| crystal | space group | theory | electron effective mass me* at 7° to [011̄] [m0] | electron effective mass me* at 25° to [11̄1̄] [m0] | electron effective mass me* at 9° to [111] [m0] |
|---|---|---|---|---|---|
| Tl₄GeSiSe₆ | P1, no. 1 | r2SCAN+rVV10 | 0.37 | 0.63 | 0.90 |